With DFT (PBEsol), we obtain for ZnGaInO4 (R3m, No. 160) a V/N of 11.7 A^3/atom.